{"compound": "monoclinic In2Sc5N7", "space_group": "#12", "system": "ordering with C2/m symmetry, 48% of pairs unlike", "method": "PBE", "calculated bandgap [eV]": 1.00}
{"compound": "tetragonal TiZrBa2O6", "space_group": "#123", "system": "-0.5% (100) biaxial strain", "method": "PET-MAD-S 1.6 (machine-learned potential)", "remark": "without LO-TO splitting", "ω_max(Γ) [1/cm]": 704}